Simulation summary

Formula & Symmetry & Case & Theory & Result \\
\hline
HfScCu & I4mm & - & PET-MAD-S 1.6 (machine-learned potential) & atomic volume 18.9 Å3/atom \\
GaRh$_{7}$ & Fm-3m & - & HSE06 & computed energy band gap 0.00 eV \\
Cu3Au-type CdPt$_{3}$ & - & - & PBEsol & near-Fermi-level density of states (DOS, window half-width ≈ 0.2 eV) 0.982 states/eV per atom \\
CaLa & P-3m1 & - & WC & near-Fermi-level density of states (DOS, window half-width ≈ 0.2 eV) 1.567 states/eV per atom; average electron speed at the Fermi level 2.246 10⁵ m/s \\
P$_{2}$SrZn$_{2}$ & P-3m1 & at 12 GPa & PET-MAD-S 1.6 (machine-learned potential) & isotropic average of the lattice thermal conductivity tensor at room temperature 18.00 W/m·K; lattice contribution to the thermal conductivity normal to the c axis at room temperature 20.04 W/m·K; lattice thermal conductivity in the c direction at room temperature 13.94 W/m·K; mean κ$_{lat}$ of the monoisotopic crystal at room temperature 19.72 W/m·K \\
ordered ScSe$_{0.5}$Te$_{0.5}$ & C2/m & - & HSE06 & near-Fermi-level density of states (DOS, window half-width ≈ 0.4 eV) 0.432 states/eV per atom \\
AgCuAl & Fmmm & - & r²SCAN & D$_{calc}$ 7.145 g cm⁻³; mean nearest-neighbour distance 2.559 Å; a 5.023 Å; b-axis lattice constant 8.043 Å; unit cell dimension c 9.130 Å; average nearest-neighbor distance at the 13-coordinate Ag site 2.929 Å \\
Mg2Zn2S3Se & Pm & -0.8% uniaxial strain along [010] & r²SCAN & wavenumber of the lowest-lying optical phonon at the Brillouin zone centre (negative if imaginary) 66.43 cm-1; direction-averaged optical dielectric constant 4.700; polarization-averaged long-wavelength refractive index 2.168 \\
Co$_{2}$GaZn & Fm-3m & - & PET-OMat-S (machine-learned potential) & E$_{form}$ -0.17 eV/atom \\
half-Heusler GePtTi & - & - & r²SCAN & computed energy band gap 1.10 eV \\
Nb4ZnC2P & P-6m2 & - & AM05 & near-Fermi-level density of states (DOS, window half-width ≈ 0.2 eV) 0.307 states/eV per atom \\
AsBaBrCa & R-3m & - & DSH & computed energy band gap 3.37 eV \\
SnB2O3H2 & P31m & on the lattice of SnB2O3F2 & r2SCAN+rVV10 & computed energy band gap 2.92 eV \\
AsGaIn$_{2}$P$_{2}$ & I-4m2 & (001) plane strained biaxially by +1.5% & PBEsol & atomic volume 24.7 Å3/atom \\
SeTeZr & C2/m & +1.6% axial strain in the [100] direction & rVV10 & atomic volume 29.2 Å3/atom \\
GaIr$_{2}$Ti & Fm-3m & same cell size and shape as MnIr$_{2}$Ga & HSE06 & computed energy band gap 0.00 eV \\